{"formula": "BeNaSb", "sg": "P6₃/mmc", "xc": "HSE06+SOC", "thermoelectric power of the undoped crystal parallel to the a axis at 900 K [μV/K]": 255, "Seebeck coefficient along c at zero doping and T = 900 K [μV/K]": -849}
{"formula": "BCl₂CsO₃Zn₂", "sg": "R32", "xc": "r2SCAN", "remark": "signs depend on the cell's orientation", "r11 (ionic) [pm/V]": -0.10, "r41 (ionic) [pm/V]": 0.04}
{"formula": "ClHoO₃Te", "sg": "Pnma", "case": "temperature: 600 K", "xc": "r2SCAN", "phononic part of the thermal conductivity [W/(m·K)]": 0.98, "lattice thermal conductivity κ_pure of isotopically pure material [W/(m·K)]": 0.98, "lattice thermal conductivity including grain-boundary scattering (100 nm grains) [W/(m·K)]": 0.91, "thermal diffusivity α (lattice only) [mm²/s]": 0.48, "isochoric heat capacity Cv [MJ/(m³ K)]": 2.02, "specific-heat-weighted anharmonic phonon linewidth in percent of frequency": 7.7}
{"formula": "MgZn2S3", "sg": "Cmc21", "case": "electrons", "xc": "r2SCAN+SOC", "S (300 K, doping 1e+18 cm⁻³) [μV/K]": -307, "S (300 K, doping 1e+19 cm⁻³) [μV/K]": -131, "S (300 K, doping 1e+20 cm⁻³) [μV/K]": -35}